DD-PBE0 on HSE06 geometries gives the complex formed by nitrogen substituting for oxygen and nitrogen substituting for oxygen in alpha-Al2O3 (spin-1 center in the +2 charge state, symmetry close to C1) a net unpaired spin on all aluminum atoms combined of 0.18 electrons, a net unpaired spin on all nitrogen atoms combined of 1.62 electrons and a net unpaired spin on all oxygen atoms combined of 0.20 electrons.
HSE06 hybrid DFT predicts that magnesium substituting for aluminum in AlN (S = 1/2 center, net charge 0, symmetry ~C3v) has a net unpaired spin on all aluminum atoms combined of -0.01 electrons, a net unpaired spin on all magnesium atoms combined of 0.02 electrons and a net unpaired spin on all nitrogen atoms combined of 0.99 electrons.